Simulation summary

beta-gallium oxide, pair made of a substitutional Mg impurity at the Ga site and a substitutional Hf impurity at the Ga site, charge +1, spin 1/2, on the Ga site with 6 O at a mean 2.00 Å and the Ga site with 6 O at a mean 2.00 Å, about C1 symmetry, nucleus: O with 3 Ga at 1.84 to 1.96 Å, 3.03 Å from the atom with the most spin by HSE06 -> ¹⁷O principal hyperfine coupling constant (smallest in magnitude) -0.01 MHz, ¹⁷O HFC principal value Aii (second largest in magnitude) 0.11 MHz, largest-magnitude principal value of the ¹⁷O hyperfine tensor -12.7 MHz, core correction A1c to the ¹⁷O Fermi-contact hyperfine coupling 3.34 MHz
aqueous Hf(OSiH3)2(OH)-OSiH3, before any attack on the bond shown by the dash by ωB97M-V/SMD//B3LYP-D4 -> WBI of the Hf–O bond to the leaving group 0.85, q_IAO(central Hf) 1.88 e, IAO charge on the leaving O -0.94 e, highest occupied orbital eigenvalue εH -10.660 eV, E_LUMO (possibly a diffuse state) 0.574 eV
zincblende ZnS(110) surface with one H2S adsorbed per surface Zn atom and 1/3 of the molecules dissociated to SH + H, loss peak (mostly the scissor of SH2 bonded to Zn) in the infrared difference spectrum (after less before, reacting groups only, field normal to the surface, 20 cm-1 line width) of the step S-H* + SiMe3(NMe2) → S-SiMe3* + HNMe2, 1.2 nm² supercell by r²SCAN+rVV10 (remark: not checked against measurements; the product may have lower forms) -> decrease in IR intensity per cell (single-line equivalent, matched by peak height) 2.2 km/mol
α-cristobalite SiO2(101) with 4.9 single silanols per nm², Si atom (in C6H18ClGaSbSi2; bonded to 3 C and Sb; one of 2 alike) of the adsorbed product of the step O-GaCl2* + Sb(SiMe3)3 → O-GaCl(Sb(SiMe3)2)* + SiMe3Cl (earlier: GaCl3 monomer binds at O-H and loses Cl as HCl), coverage 0.61 per nm² by r²SCAN ΔSCF on r²SCAN+rVV10 geometries (remark: not checked against measurements; the product may have lower forms) -> initial-state part of the Si 2p3/2 shift (relative to Si bonded to 3 C and Sb in gaseous Sb(SiMe3)3) 0.63 eV
O adsorbed on clean Au(111), coverage 3.4 nm⁻², reaction H2O(g) → O(surface) + H2(g), surface unit cell of 0.87 nm² by rev-vdW-DF2//r²SCAN+rVV10 (remark: r2SCAN+rVV10 missed its lab check; a rebuilt layer, which a real surface needn't reach) -> mean ΔE_rxn from zero up to this coverage 2.31 eV
amorphous 1:3:6 indium-gallium-zinc oxide, Zn atom (bonded to 4 O; 3.18 Å from the defect) at an O vacancy (charge +2; the missing O was bonded to 1 Ga and 3 Zn; nearest metals Zn at 2.3 Å, Zn at 2.5 Å, Zn at 2.6 Å, Ga at 2.8 Å and Zn at 3.2 Å) by LAK on r²SCAN geometries (remark: such values missed their lab check; a learned potential made the glass; includes a lasting rearrangement of the glass; the sign means little, as η is near 1) -> ⁶⁷Zn quadrupolar coupling constant C_Q 23.2 MHz
the aqueous conversion of [WO2(C2H3O2)2(OH)(H2O)]⁻ (distorted octahedral, singlet, ligand bound by 2 carboxyl O) to [WO3(C2H3O2)(C2H4O2)]⁻ (octahedral, singlet, ligand bound by 3 carboxyl O, protonated at carboxyl O), balanced by liquid water; ligand, in any protonation state: acetate by ωB97M-V/SMD//B3LYP-D4 with no outer waters (remark: not checked against measurements) -> ΔG° at 25 °C -2.2 kJ/mol
titanium monosilicide [Pnma, No. 62], substitutional Re impurity at the Si site, chemical potentials bounded by the elemental phases or spontaneous vacancy formation, competing compounds not considered by RPBE on r²SCAN geometries (remark: not checked against measurements) -> defect formation energy of dissolved Re, Ti-rich chemical potentials, bulk Re reference 0.82 eV, defect formation energy of dissolved Re, Si-rich chemical potentials, bulk Re reference 2.30 eV
amorphous 3:2:1 indium-gallium-zinc oxide, Zn atom (bonded to 5 O; 3.72 Å from the defect) at an O vacancy holding one H (charge -1; as H on metal; the missing O was bonded to 2 In, 1 Ga and 1 Zn; nearest metals Ga at 1.6 Å, In at 2.1 Å, In at 2.2 Å, Zn at 2.9 Å and Zn at 3.0 Å) by LAK on r²SCAN geometries (remark: such values missed their lab check; a learned potential made the glass; it may ionize in a larger cell; metals trap two of the electrons, and in HSE06 such forms are almost never as stable as charge +1) -> ⁶⁷Zn quadrupolar coupling constant C_Q 6.8 MHz
surface reaction (CH3)3CNH2_ads → CH3C(CH2)(CH3)NH2_ads + H_ads on Mo(110) with 2.7 × 10¹⁴ cm⁻² of preadsorbed CH2CHCH2, 1.12 nm² surface supercell by r²SCAN+rVV10//rev-vdW-DF2 (remark: the same calculation in rev-vdW-DF2 missed its lab check on clean surfaces' barriers; any barrier to entering the layer is left out) -> transition-state energy relative to the gas-phase reactant -0.39 eV
cubic Y2O3 [Ia-3], Bi on Y's site, on the Y site with 6 O neighbours at a mean 2.28 Å, net spin 1 μB at charge +1 and 0 μB at charge 0 by HSE06 (remark: one charge is never the lowest (negative U)) -> (+/0) charge transition level above the VBM 1.65 eV, (+/0) charge transition level below the CBM 4.01 eV
the gas-phase dissociative electron attachment e⁻ + Te(NHMe)(NEtMe) → Te(NHMe) + NEtMe⁻ by CCSD(T)//ωB97X-D3(BJ) (remark: not checked against measurements) -> thermochemical threshold at 0 K 1.26 eV
gaseous S(OH)(OtBu), name: (tert-butoxo)(hydroxo)sulfur by ωB97X-D3(BJ) -> ZPVE 3.876 eV
breakup of surface-bound HCOOH into adsorbed HCO and OH fragments on the (111) face of iridium already carrying 2.9 CH2CHCH2 per square nanometer, 1.03 nm² surface supercell by rev-vdW-DF2 (remark: this method missed its lab check on clean surfaces' barriers) -> activation barrier relative to the adsorbed reactant 0.32 eV, transition-state energy relative to the separately adsorbed products 0.37 eV, ΔΔE_TS (covered − clean, each vs. gas phase) 0.04 eV
cubic gallium arsenide, pair made of a substitutional Sn impurity at the Ga site and a substitutional N impurity at the As site, charge -1, atom: Ga with 1 N at 1.93 Å and 3 As at 2.45 to 2.55 Å, 1.9 Å from the defect by r2SCAN -> Ga Bader charge q (ground state) 0.92 e, defect-induced change in the Bader charge on gallium 0.25 e
reaction Al(acac)Cl* → Al(acac)* + Cl* on Al/Cu-terminated η2-CuAl(001) (axes b < c < a), acac: acetylacetonate by rev-vdW-DF2 (remark: this method missed its lab check) -> activation barrier relative to the adsorbed reactant 0.63 eV
gallium phosphide [F-43m, No. 216], In_Ga at the P-core Lomer edge dislocation, Burgers vector 1/2⟨110⟩, line along ⟨110⟩, glide plane (001), core structure: 5/7 ring, one defect per 15.4 Å of line by dielectric-dependent r²SCAN hybrid on r²SCAN geometries (remark: the same calculation in r2SCAN missed its lab check in Si; the crystal between the cell's cores is strongly sheared) -> Eb to the dislocation (q = 0, Eb > 0 attractive) 0.66 eV
gaseous CF3SH, name: trifluoromethanethiol by binary-encounter-Bethe (BEB) theory on G0W0 levels//ωB97X-D3(BJ) (remark: not checked against measurements) -> total ionization cross section at an incident electron energy of 100 eV 8.46 Å², total ionization cross section at an incident electron energy of 200 eV 7.38 Å², total ionization cross section at an incident electron energy of 500 eV 4.70 Å², total ionization cross section at an incident electron energy of 1000 eV 2.95 Å²
hydroxylated (001) surface of monoclinic HfO2 with 7.6 bridging OH groups per nm², C atom (in C11H24HfN3; bonded to 3 H and N; C-N 1.47 Å; one of 2 alike) of reacted HfCp(NMe2)3 (turned into C11H24HfN3 (with H from the slab, on Hf and O)), surface coverage 0.95 nm⁻² by HSE06 ΔSCF on r²SCAN+rVV10 geometries (remark: its lab check passed, but had no case like this; other products may be lower) -> C 1s binding energy (referenced to the vacuum level of the adsorbate-free surface, calibrated to one measured line) 290.44 eV
cubic scandium oxide [Ia-3, No. 206], pair made of a substitutional N impurity at the O site and a substitutional Al impurity at the Sc site, charge +4, C1 symmetry, local vibrational mode: the highest of 6 found about its light atoms by r2SCAN -> fractional contribution of the defect's nitrogen atom to the kinetic energy of the mode 0.60, fraction of the mode's kinetic energy on an O atom 1.33 Å from the defect's N (larger fraction of 2 such atoms) 0.20, fraction of the mode's kinetic energy on an O atom 1.33 Å from the defect's N (smaller fraction of 2 such atoms) 0.18, vibration angle of the defect's N atom from a ⟨100⟩ direction 9 deg
IGZO [P2/m, No. 10], pair made of a substitutional N impurity at the O site and a substitutional N impurity at the O site, Ga and Zn ordered in rows, charge +1, spin 1/2, on the O site with 2 Ga and 2 Zn at a mean 1.99 Å and the O site with 2 Ga and 2 Zn at a mean 1.99 Å, about C2h symmetry, nucleus: O with 2 Ga at 1.88 to 2.16 Å and 2 Zn at 1.97 to 1.99 Å, 3.32 Å from the atom with the most spin, mean of 4 alike by HSE06 -> isotropic ¹⁷O HFCC -2.84 MHz, anisotropic ¹⁷O hyperfine coupling constant b (A∥ = a + 2b) -1.52 MHz, Voronoi spin population of the atom 0.008 electrons, p-orbital spin population in the atom's PAW sphere 0.007 electrons
non-crystalline Ga-Zn oxide of metal composition Ga:Zn = 1:1, Ga atom (with a share of the trapped electrons; neighbours O at 1.86, 1.90 and 1.94 Å; nearest metal Ga at 2.49 Å; 3.08 Å from the defect) at interstitial H (charge -1; as a hydroxyl; nearest metals Ga at 2.5 Å, Zn at 2.6 Å, Zn at 2.8 Å, Zn at 2.8 Å and Ga at 3.1 Å) by LAK ΔSCF on r²SCAN geometries (remark: not checked against measurements; a learned potential made the glass; metals trap two of the electrons; includes a lasting rearrangement of the glass; without the cell's charged background, about 0.2 eV higher per unit of positive charge) -> Ga 2p chemical shift in binding energy, referenced to the average of all Ga sites in the defect-free film -0.40 eV
non-crystalline Ga-Zn oxide of metal composition Ga:Zn = 5:1, O atom (neighbours Ga at 1.80 Å (which has 4 O), Ga at 1.92 Å (6 O), Zn at 1.95 Å (4 O)), sample 7, generated by quenching, no defect introduced, smeared by 1 eV, energy axis anchored to the peak position measured for ZnO by r²SCAN with a full core hole (remark: not checked against measurements; a learned potential made the glass) -> O K-edge absorption cross section at the 1st of 3 peaks 0.88 Mb, σ_peak (O K-edge, 2nd of 3 peaks) 1.14 Mb, maximum cross-section of the 3rd of 3 peaks in the O K-edge absorption spectrum 0.35 Mb
Si0.5Ge0.5(100) passivated with OH on the Si end and H on the Ge end of every dimer, switching sides from one dimer to the next in the row, C atom (in CH3; bonded to 3 H, and to Si of the surface) of reacted AlMe3 (split into C2H7AlO (with OH from the slab, with no bond to the surface) and CH3 (on Si)), surface coverage 0.82 nm⁻² by PBEsol ΔSCF on r²SCAN+rVV10 geometries (remark: not checked against measurements; one random arrangement of the alloy; other products may be lower) -> C 1s core-level shift with respect to C bound to 3 H and Al in gaseous TMA -0.99 eV
amorphous 3:1:1 indium-gallium-zinc oxide, O atom (bonded to 3 In and 1 Zn; 3.05 Å from the defect) at an O vacancy with one H 2.2 Å away (charge -1; as H on metal; the missing O was bonded to 2 In and 1 Zn; the metals nearest to the vacant site are In at 1.6 Å, Zn at 1.7 Å, In at 2.4 Å, Ga at 3.3 Å and In at 3.5 Å) by r2SCAN (remark: such values missed their lab check; a learned potential made the glass; it may ionize in a larger cell; metals trap two of the electrons, and in HSE06 such forms are almost never as stable as charge +1) -> oxygen-17 quadrupolar coupling C_Q -3.46 MHz, η (EFG) 0.70
Ge–Ge bond-breaking reaction between water and GeH(GeH3)(OH)-GeH3 (a cluster representing germanium) under aqueous conditions with H3PO4 as the assisting species, direct mechanism with no adduct intermediate, 3 additional explicit waters, etchant concentration 1 mol/L by LC-ωPBE-D3(BJ)/SMD//B3LYP-D4 (remark: this method missed its lab check; in ωB97M-V/SMD it lies below a neighboring minimum, so is no barrier from that side) -> relative Gibbs energy of TS2 (hydrogen transfer, 25 °C, separated reactants as zero) 148.8 kJ/mol
anatase TiO2 co-doped with 1 Y substituting for Ti and 1 interstitial Li per 16 formula units, most stable configuration found, cell and ions fully relaxed, P1 symmetry, ideal anatase axes (a ≤ b), single-domain response at fixed strain, T = 0 K by LDA (remark: the same calculation in r2SCAN+rVV10 missed its lab check; the cell is polar, so this may be a frozen ferroelectric's response) -> average total (electronic + ionic) dielectric constant 55.7, εa(0) 58.1, static κ along the b axis 82.3, c-axis static dielectric constant 26.7
non-crystalline In-Ga oxide of metal composition In:Ga = 1:2, In atom (with a share of the trapped electrons; neighbours O at 2.12, 2.15, 2.22 and 2.25 Å; nearest metal Ga at 2.64 Å; 3.7 Å from the defect) at interstitial H (charge -1; as a hydroxyl; nearest metals Ga at 2.4 Å, Ga at 2.5 Å, Ga at 2.8 Å, In at 2.9 Å and In at 3.2 Å) by r2SCAN (remark: not checked against measurements; a learned potential made the glass; metals trap two of the electrons, and in HSE06 such forms are almost never as stable as charge +1; includes a lasting rearrangement of the glass; without the cell's charged background, about 0.2 eV higher per unit of positive charge; with the core hole its sign may differ) -> In 1s BE shift (initial state only) vs. mean In BE of the defect-free film -0.05 eV, change in the atom's initial-state In 1s binding energy on introducing the defect 0.13 eV
outward transport of fluorine atoms at the ZrSi2 (021) facet terminated by silicon, with c < a < b, 1.6 fluorine atoms per square nanometre, from its most favourable site no deeper than 2.58 Å to its most favourable site on the surface by rev-vdW-DF2 + harmonic transition-state theory (remark: not checked against measurements) -> base-10 logarithm of the rate constant in s⁻¹ at 200 °C 8.4, base-10 logarithm of the rate constant in s⁻¹ at 300 °C 9.2, base-10 logarithm of the rate constant in s⁻¹ at 400 °C 9.7
polar orthorhombic (Pca21) HfO2 with Mg on 6.25% of the cation sites and compensating vacancies on 3.12% of the O sites, (001) film at -2% biaxial strain, one quasi-random Hf30Mg2O62 cell, uniform polarization reversal through the tetragonal structure by r2SCAN (remark: not checked against measurements; the tetragonal structure is distorted) -> polarization reversal barrier 49.5 meV per formula unit, total energy change on polarization reversal with the dopant configuration frozen 7.5 meV per formula unit, Ps along c (ΔP/2) 50.1 μC cm⁻²
reaction Co(tmeda)Cl2* → Co(tmeda)Cl* + Cl* on Co/Si-terminated CoSi(100) precovered with 14.1 Si per nm², 1.56 nm² cell, tmeda: tetramethylethylenediamine by harmonic transition-state theory on optB88-vdW//rev-vdW-DF2 (remark: the same calculation in rev-vdW-DF2 missed its lab check on clean surfaces' barriers; the surface itself rearranges; an adsorbed state may be short-lived; may be too fast, as any rise to the separated fragments isn't counted) -> log10 of the forward rate coefficient in s⁻¹ at 200 °C 12.5, log10 of the forward rate coefficient in s⁻¹ at 300 °C 12.6, log10 of the forward rate coefficient in s⁻¹ at 400 °C 12.7
monoclinic zirconia [P21/c, No. 14], pair made of a H interstitial and a substitutional Y impurity at the Zr site, charge +1, spin 1/2, about C1 symmetry, nucleus: O with 3 Zr at 2.14 to 2.17 Å and 1 O at 2.31 Å, 2.31 Å from the atom with the most spin by r²SCAN on HSE06 geometries (remark: a lower, rearranged state exists) -> quadrupolar coupling constant χ of oxygen-17 -6.78 MHz, Voronoi spin population of the atom 0.416 electrons